RPBE//rev-vdW-DF2 gives CH2CH2CHC adsorbed on Ir(211) (remark: the same calculation in rev-vdW-DF2 missed its lab check) a formation energy ΔEf with respect to gaseous CH4 and H2 of 4.16 eV. optB88-vdW//rev-vdW-DF2 gives O-precovered Ru(0001) (11.8 O per nm²) with adsorbed SiH (A = 1.02 nm²) (remark: the same calculation in rev-vdW-DF2 missed its lab check on clean surfaces) a formation energy ΔEf with respect to gaseous SiH4 and H2 of -0.52 eV and a ΔE_ads relative to the clean surface (positive = weaker adsorption) of 0.99 eV. HSE06 (relaxed in HSE06) gives a single water molecule incorporated molecularly or as two hydroxyl groups in amorphous indium gallium zinc oxide (In:Ga:Zn = 2:1:1) (at a site beside a void where it rests at charge 0 as two hydroxyls, with O bonded to Zn at 1.97 Å, Zn at 2.04 Å, Ga at 2.08 Å, and O bonded to Zn at 2.01 Å, In at 2.23 Å, In at 2.35 Å, Fermi level at the conduction band minimum, against water vapour) (remark: a learned potential made the glass; not checked against measurements, and a related check on crystals missed; without dispersion; one site in one model; includes a lasting rearrangement of the glass) a formation energy of the defect in the 0 charge state of -0.71 eV. DD-PBE0 gives interstitial oxygen in amorphous indium gallium zinc oxide (In:Ga:Zn = 2:1:3) (at a site where it rests at charge 0 as a peroxide ion, with O bonded to Zn at 1.99 Å, Zn at 2.01 Å, Zn at 2.41 Å, and O bonded to Zn at 2.05 Å, Zn at 2.18 Å, In at 2.27 Å, Fermi level at the conduction band minimum, against ½O2) (remark: a learned potential made the glass; not checked against measurements, and a related check on crystals missed; a single hole may be bound too weakly; one site in one model) a formation energy of the defect in the -1 charge state of 0.26 eV.